Computed values

Q: What does r2SCAN+rVV10 give for the reaction O-H* + HfCl4 → O-HfCl3* + HCl at a full inhibitor layer of butanethiol (bound by BuSH + OH* → C4H9S* + H2O; 3.3 per nm²), less one molecule per cell, on OH-terminated amorphous HfO2 (6.7 OH nm⁻²) (1.19 nm² cell) (remark: an unconfirmed saddle; one patch of a glass that a learned potential made)?
A: The reacting H-Cl distance at the transition state is 1.39 Å, the reacting Hf-O distance at the transition state is 1.91 Å, the reacting O-H distance at the transition state is 1.47 Å and the reacting Hf-Cl distance at the transition state is 3.20 Å.

Q: What does r2SCAN+rVV10 give for the reaction O-H* + MoCl5 → O-MoCl4* + HCl at a full inhibitor layer of 1,3-diisopropylimidazol-2-ylidene (bound by IiPr → IiPr*; 0.9 per nm²) on OH-terminated amorphous Al2O3 (7.2 OH nm⁻²) (1.11 nm² cell) (remark: one patch of a glass that a learned potential made; the slab has a lower form)?
A: The reacting H-Cl distance at the transition state is 1.52 Å, the reacting Mo-O distance at the transition state is 1.78 Å, the reacting O-H distance at the transition state is 1.24 Å and the reacting Mo-Cl distance at the transition state is 2.84 Å.

Q: What does r2SCAN+rVV10 give for the reaction O-H* + MoO2Cl2 → O-MoO2Cl* + HCl at a full inhibitor layer of butyltrihydroxysilane (bound by Si(nBu)(OH)3 + H* → SiC4H11O2* + H2O; 2.8 per nm²), less one molecule per cell, on amorphous SiO2 with 4.1 OH per nm² (1.45 nm² cell) (remark: one patch of a glass that a learned potential made; the slab has a lower form)?
A: The reacting H-Cl distance at the transition state is 1.49 Å, the reacting Mo-O distance at the transition state is 2.08 Å, the reacting O-H distance at the transition state is 1.28 Å and the reacting Mo-Cl distance at the transition state is 2.72 Å.

Task: estimate the r2SCAN+rVV10 result for the reaction O-H* + HfCl4 → O-HfCl3* + HCl at a full inhibitor layer of trimethoxy(propyl)silane (bound by Si(nPr)(OMe)3 + H* → SiC5H13O2* + CH4O; 1.6 per nm²), less one molecule per cell, on OH-terminated amorphous Ta2O5 (4.7 OH nm⁻²) (1.27 nm² cell) (remark: one patch of a glass that a learned potential made; the slab has a lower form).
Answer: reacting H-Cl distance at the transition state 1.35 Å, reacting Hf-O distance at the transition state 2.23 Å, reacting O-H distance at the transition state 1.65 Å and reacting Hf-Cl distance at the transition state 2.79 Å

Task: estimate the r2SCAN+rVV10 result for the reaction O-H* + HfCl4 → O-HfCl3* + HCl at a full inhibitor layer of acetylacetone (enol) (bound by Hacac + OH* → C5H7O2* + H2O; 2.0 per nm²) on OH-terminated amorphous TiO2 (4.1 OH nm⁻²) (1.46 nm² cell) (remark: one patch of a glass that a learned potential made).
Answer: reacting H-Cl distance at the transition state 1.72 Å, reacting Hf-O distance at the transition state (shorter of two) 2.21 Å, reacting Hf-O distance at the transition state (longer of two) 3.46 Å, reacting O-H distance at the transition state 1.08 Å and reacting Hf-Cl distance at the transition state 3.33 Å